HSE06+D3 predicts that bismuth thiobromide (BiSBr) (Pnma, orthorhombic) has a magnetic moment of 0.00 Bohr magnetons per atom.
DFT-r2SCAN predicts that AgMg5 (P-62m, hexagonal) has a cell volume per atom of 20.6 Å³ per atom.
DFT-r2SCAN gives HgPt4S5 (I-4m2) a calculated minimum direct band gap of 0.82 eV.
DFT-r2SCAN gives AuMn2Cs3O4 (Pmna, orthorhombic) a calculated minimum direct band gap of 2.12 eV.
r²SCAN+rVV10 predicts that BaP4 (I-4m2, tetragonal) has a ρ of 3.28 g/cm3, an energy relative to competing phases of 96 meV/atom and a cohesive energy (E_coh) of 3.88 eV atom⁻¹.
DFT-PBE predicts that MoP (P-6m2) has a shear modulus of elasticity of 136 GPa and an E-modulus of 338 GPa.
DFT-r2SCAN gives Mn4K3F13 (I4/mmm, tetragonal) a calculated minimum direct band gap of 1.05 eV.
DFT-r2SCAN gives Mn3SrBaAs4 (Amm2, orthorhombic) a cell volume per atom of 23.6 Å³ per atom.